First-principles data

GaAl4As5 (space group I-4m2) | PET-OMAD-S+D3(BJ) (machine-learned potential) | atomic volume 22.2 Å3/atom
Ge3Si (space group Pmma), -1.5% biaxial strain in the (010) plane | PET-MAD-S 1.6 (machine-learned potential) | lowest zone-center optical phonon frequency (negative if imaginary) 70.31 cm⁻¹
Zn3Cd2Se3Te2 (space group R3m), +1% biaxial strain in the (11-20) plane | GGA-PBEsol (remark: without LO-TO splitting) | ω_max(Γ) 223 cm⁻¹
ZnCs2F5 (space group P4/mmm), -1% biaxial strain in the (001) plane | r2SCAN+SOC | atomic volume 21.1 Å3/atom
SnGe2Si5 (space group P3m1) | GFN1-xTB (tight binding) | atomic volume 23.5 Å3/atom
LaBaTe2 (space group P4/mmm) | r²SCAN | heat of formation -1.90 eV atom⁻¹
Cu2HfMg (space group P4/mmm) | GGA-PBEsol | atomic volume 16.0 Å3/atom
Ga2In2SbAs3 (space group P3m1) | PET-OMat-S (machine-learned potential) (remark: without LO-TO splitting) | ω_max(Γ) 238 cm⁻¹
Al4CuTi (space group P3m1) | r²SCAN | ρ_0 × λ (∥ c) 12.79 10⁻¹⁶ Ω m²
Ga5P4Sb (space group Cm) | HSE | heat of formation -0.43 eV atom⁻¹
Cs3Br2I (space group P-3m1), on the lattice of Cs3Cl2I | HSEsol | theoretical E_g^dir 4.915 eV
AgIr2Cu (space group P4/mmm) | HSEsol | elastic stiffness c44 76.07 GPa
Sn2MnCr3 (space group P4mm) | HSE03 | atomic volume 13.9 Å3/atom
Mo2Sn2SSe7 (space group P3m1), on the lattice of Ti2Mo2SSe7 | rev-vdW-DF2 | theoretical energy gap 0.00 eV
Al3NiRu4Ti2 (space group P4mm) | HSE | theoretical energy gap 0.00 eV
KLuRuH6 (space group F-43m) | r2SCAN+D3(BJ)-ATM | total (electronic + ionic) dielectric constant 20.7